First-principles data

amorphous Ta60Ba40 oxide / r2SCAN+rVV10 (remark: a learned potential made the glass) / density: 6.715 g/cm³ / Young modulus: 58.2 GPa / ⟨CN_cation⟩: 6.39 / average bond distance: 2.360 Å / ΔE_f: -3.20 eV per atom
amorphous Ta36Zr28Y20Sc16 oxide / r2SCAN+rVV10 (remark: a learned potential made the glass) / density: 6.358 g/cm³ / Young modulus: 123 GPa / ⟨CN_cation⟩: 6.29 / average bond distance: 2.118 Å / ΔE_f: -3.49 eV per atom